DFT results

[rev-vdW-DF2] surface step MoO2Cl2* + B* → MoO2Cl* + BCl* on the (111) face of molybdenum (remark: this method puts whole depositions too far uphill): ΔEr (each adsorbed species calculated separately) = 0.13 eV
[r2SCAN+rVV10//rev-vdW-DF2] surface step CH2CHC(O)CHCHC* + O* → CH2CHC(O)CHCC* + OH* on the (211) face of rhodium (remark: not checked against measurements; the slab's lower magnetic state isn't used): ΔEr (each adsorbed species calculated separately) = -0.17 eV
[optB88-vdW//rev-vdW-DF2] SiBr3N(CH3)2(ads) → N(CH3)2(ads) + SiBr3(ads) on NbSi2(10-12) with Si termination (remark: not checked against measurements): ΔEr (each adsorbed species calculated separately) = -1.10 eV
[optB88-vdW//rev-vdW-DF2] surface reaction CH2CCCCH2_ads → CH2CCCCH_ads + H_ads on CoSi2(110), Co/Si termination (remark: not checked against measurements): ΔEr (each adsorbed species calculated separately) = 0.26 eV
[RPBE//rev-vdW-DF2] Al–ligand bond scission in Al(N(CH3)2)3* giving Al(N(CH3)2)2* + N(CH3)2* on the Al/Co termination of CoAl(110) (remark: this method puts whole depositions too far uphill): ΔEr (each adsorbed species calculated separately) = 0.04 eV
[RPBE//rev-vdW-DF2] iodine loss from adsorbed SiF3I (SiF3I* → SiF3* + I*) on the Si/Ti-terminated C54-TiSi2(131) slab with bulk axes a < b < c (remark: not checked against measurements): ΔEr (each adsorbed species calculated separately) = -1.77 eV
[r2SCAN+rVV10//rev-vdW-DF2] reaction Ti(N(CH3)2)2* → Ti(CH3NCH2)(N(CH3)2)* + H* on Si-terminated TiSi(210) (axes b < c < a) (remark: this method puts whole depositions too far uphill): ΔEr (each adsorbed species calculated separately) = 0.10 eV
[r2SCAN+rVV10//rev-vdW-DF2] CH3C(O)2CHC(CH3)O(ads) → CH3C(CH)O(ads) + CH3C(O)O(ads) on Ir(211) (remark: not checked against measurements): ΔEr (each adsorbed species calculated separately) = -1.78 eV
[HSE06-D3(BJ)//r2SCAN+rVV10] amorphous SiO2 with 4.1 OH per nm², reaction C6H4N3* + H2O → benzotriazole + OH* at a full inhibitor layer of benzotriazole (bound by benzotriazole + OH* → C6H4N3* + H2O; 2.1 per nm²), 1.45 nm² cell (remark: r2SCAN+rVV10 missed its lab check on layers' densities and losses; one patch of a glass that a learned potential made; the slab has a lower form): reaction energy before product desorption, relative to the separated reactants = -0.98 eV, E(separated products) − E(separated reactants) = -0.17 eV, byproduct desorption energy, E_des = 0.81 eV
[RPBE//r2SCAN+rVV10] bare TiN(100), reaction acetone → C3H5O* + H* (by C-H scission, on the surface's metal atoms), 1.16 nm² cell (remark: not checked against measurements): reaction energy before product desorption, relative to the separated reactants = 0.21 eV
[RPBE//rev-vdW-DF2] surface reaction CHNH_ads → HCN_ads + H_ads on single-crystal Ru(10-11) (remark: not checked against measurements): ΔEr (each adsorbed species calculated separately) = 0.04 eV
[r2SCAN on r2SCAN+rVV10 geometries] amorphous SiBCN with 8% H (modelled as Si28B24N54C8H10), reaction Si-C + H2 → Si-H + H-C of one molecule with one Si-C bond, mean over 3 typical bonds (remark: the same calculation in r2SCAN+rVV10 missed its lab check on reaction energies; the glass is a bond-switching model; this glass's gap and easiest reactions may be those of defects; many such bonds gave no path): ΔEr with respect to the isolated gas molecule and the empty glass host (exothermic if < 0) = 1.01 eV